{"compound": "orthorhombic MnCoPd2", "space_group": "Pmmm, no. 47", "system": "(100) in-plane biaxial strain of +2.4%", "method": "revPBE", "net moment [μB/atom]": 1.60}
{"compound": "AlBa2NbO6", "space_group": "P4/mmm", "method": "GGA-PBEsol", "energy of formation [eV/atom]": -3.00}